{"formula": "amorphous InGaZnO4 (cooled at 270 K/ps)", "case": "O atom (bonded to 3 In; to 4 In without the defect; 3.50 Å from the defect) at interstitial H (charge -1; as H on metal; nearest metals Zn at 1.7 Å, In at 1.8 Å, Ga at 2.5 Å, Zn at 3.3 Å and Zn at 3.3 Å)", "xc": "HSE06 on r2SCAN geometries", "remark": "such values missed their lab check; a learned potential made the glass; usually not the lowest form at this charge; the sign means little, as η is near 1", "¹⁷O QCC (C_Q) [MHz]": -4.22}